Simulation summary

## matlockite-type BiOCl, under uniaxial strain of +2% in the [001] direction
PBE+D3(BJ) results
average Poisson strain: -0.329 %

## CrFeB₄ (space group #187), under uniaxial strain of -1% in the [11̄00] direction
GGA-PBEsol results
average Poisson strain: 0.287 %

## LiNbCl₆ (space group #148), under uniaxial strain of -2.4% in the [0001] direction
GGA-PBEsol results
average Poisson strain: 0.820 %

## InGa2AlO6 (space group R3), -0.5% uniaxial strain along [1-100]
r²SCAN results
average Poisson strain: 0.151 %